Simulation summary

nitrided SiO2 on the polar faces of 4H-SiC, C atom (bonded to 4 Si at 1.88 to 1.98 Å; 2.3 Å from the defect's centre; 1.2 Å into the 4H-SiC from the interface at the Si face (0001) of 4H-SiC) at interstitial H (charge -1; 2.5 Å into the 4H-SiC from the interface at the Si face (0001) of 4H-SiC) in a stack by HSE06 ΔSCF (remark: atoms' shifts narrowly missed their lab check; one small model of the interface) => change in the same atom's C 1s binding energy on introducing the defect -0.66 eV
bare Ru(0001), C atom (bonded to 3 H and O; one of 3 alike) of intact adsorbed Si(nPr)(OMe)3, coverage 0.63 per nm² by PBEsol ΔSCF on r²SCAN+rVV10 geometries (remark: not checked against measurements) => core-level C 1s binding-energy shift (relative to C bonded to 3 H and O in gaseous Si(nPr)(OMe)3, a mean over 3 such atoms, after adding the adsorbate-free surface's work function) -0.71 eV
clean (100) surface of copper, C atom (bonded to 3 H and Si; one of 3 alike) of intact adsorbed SiMe3(NMe2), areal coverage of 0.99 per square nanometer by r²SCAN ΔSCF on r²SCAN+rVV10 geometries (remark: not checked against measurements; the hole is probably overscreened in this small cell) => core-level C 1s binding-energy shift (relative to C bonded to 3 H and Si in gaseous SiMe3(NMe2), after adding the adsorbate-free surface's work function) -0.65 eV, final-state contribution to the C 1s core-level shift relative to C bonded to 3 H and Si in gas-phase SiMe3(NMe2) (work function of the adsorbate-free surface added) -1.98 eV
amorphous HfO2 with 6.7 OH groups/nm², C atom (bonded to 3 H and B; one of 3 alike) of intact adsorbed BMe3, areal coverage of 0.84 per square nanometer by HSE06 ΔSCF on r²SCAN+rVV10 geometries (remark: not checked against measurements; one small patch, and a learned potential made the glass) => core-level C 1s binding-energy shift (relative to C bonded to 3 H and B in gaseous BMe3) -2.43 eV
α-cristobalite SiO2(101) with 4.9 single silanols per nm², C atom (in C6H16HfN2; bonded to 3 H and N; one of 2 alike) of the adsorbed product of the step O-Hf(NEtMe)3* + H → O-Hf(NEtMe)2* + HNEtMe (earlier: Hf(NEtMe)4 binds at O-H and loses NEtMe as HNEtMe), coverage 0.61 per nm² by r²SCAN ΔSCF on r²SCAN+rVV10 geometries (remark: not checked against measurements; the product may have lower forms) => carbon 1s core-electron binding-energy shift relative to C bonded to 3 H and N in gaseous Hf(NEtMe)4, averaged over 4 such atoms 0.10 eV, C 1s ΔEi, initial-state part, relative to C bonded to 3 H and N in gaseous Hf(NEtMe)4, averaged over 4 such atoms 0.46 eV, ΔBE_final(C 1s) vs. gas-phase TEMAHf, C with 3 H and N neighbours, mean over 4 such atoms -0.36 eV
hydroxylated (0001) slab of wurtzite ZnO (bridging OH: 5.6 nm⁻²), C atom (bonded to H and 2 O, and to O of the surface) of intact adsorbed HCOOH, areal coverage of 0.92 per square nanometer by PBEsol ΔSCF on r²SCAN+rVV10 geometries (remark: not checked against measurements; the slab has an unscreened polarization field; at best metastable, as a reacted form is lower; a bond of the surface opens) => C 1s core-level binding energy shift ΔEB referenced to C coordinated by H and 2 O in the free HCOOH molecule -3.34 eV
0.5 ML O(3-fold hollow)/Mo(110)-(2×1), C atom (bonded to 2 H and 2 C; one of 2 alike) of intact adsorbed butanal, areal coverage of 0.89 per square nanometer by r²SCAN ΔSCF on r²SCAN+rVV10 geometries (remark: not checked against measurements) => core-level C 1s binding-energy shift (relative to C bonded to 2 H and 2 C in gaseous butanal, a mean over 2 such atoms, after adding the adsorbate-free surface's work function) -1.56 eV, initial-state part of the C 1s shift (relative to C bonded to 2 H and 2 C in gaseous butanal, a mean over 2 such atoms, after adding the adsorbate-free surface's work function) 0.33 eV, final-state (screening) part of the C 1s shift (relative to C bonded to 2 H and 2 C in gaseous butanal, a mean over 2 such atoms, after adding the adsorbate-free surface's work function) -1.89 eV
monoclinic ZrO2(-111) hydroxylated to 4.5 bridged OH groups/nm², C atom (bonded to 2 H and 2 C) of intact adsorbed Si(nPr)(OMe)3, areal coverage of 0.75 per square nanometer by HSE06 ΔSCF on r²SCAN+rVV10 geometries (remark: not checked against measurements; a bond of the surface opens) => core-level C 1s binding-energy shift (relative to C bonded to 2 H and 2 C in gaseous Si(nPr)(OMe)3) -0.36 eV
amorphous Al2O3 with 7.2 OH groups/nm², C atom (bonded to 2 H, N and C; one of 8 alike) of intact adsorbed Hf(NEt2)4, areal coverage of 0.45 per square nanometer by HSE06 ΔSCF on r²SCAN+rVV10 geometries (remark: not checked against measurements; one small patch, and a learned potential made the glass; the surface is metastable, as it has a lower form; at best metastable, as a reacted form is lower) => core-level C 1s binding-energy shift (relative to C bonded to 2 H, N and C in gaseous Hf(NEt2)4, a mean over 8 such atoms) -0.87 eV
adsorbate-free β-Si3N4(0001), C atom (bonded to H, 2 C and Pt; one of 2 alike) of intact adsorbed Pt(MeCp)Me3, areal coverage of 0.67 per square nanometer by HSE06 ΔSCF on r²SCAN+rVV10 geometries (remark: not checked against measurements; the surface is metastable, as it has a lower form; partly dissociated, with a bond stretched by over 18%; at best metastable, as a reacted form is lower) => core-level C 1s binding-energy shift (relative to C bonded to H, 2 C and Pt in gaseous Pt(MeCp)Me3, a mean over 2 such atoms) 0.09 eV
clean Ge(100)-p(2×2) with buckled dimers, C atom (in C2H6N; bonded to 3 H and N; one of 2 alike) of the adsorbed product of the step Hf(NMe2)4 → Hf(NMe2)3* + NMe2*, areal coverage of 0.78 per square nanometer by r²SCAN ΔSCF on r²SCAN+rVV10 geometries (remark: not checked against measurements; the product may have lower forms) => C 1s core-level shift (CLS) vs. C bonded to 3 H and N in gas-phase TDMAH, averaged over 8 such atoms -0.89 eV, initial-state effect on the C 1s CLBE shift, referenced to C bonded to 3 H and N in Hf(NMe2)4 vapor, mean over 8 such atoms 0.81 eV, ΔEFS(C 1s) vs. ⟨C(3 H, N)⟩ over 8 atoms in Hf(NMe2)4(g) -1.70 eV
bare Ta(110), C atom (bonded to H and 2 C, and to 3 Ta of the surface; one of 2 alike) of intact adsorbed HfCp(NMe2)3, coverage 0.81 per nm² by RPBE ΔSCF on r²SCAN+rVV10 geometries (remark: not checked against measurements; partly dissociated, with a bond stretched by over 18%) => core-level C 1s binding-energy shift (relative to C bonded to H, 2 C and Hf in gaseous HfCp(NMe2)3, after adding the adsorbate-free surface's work function) -0.42 eV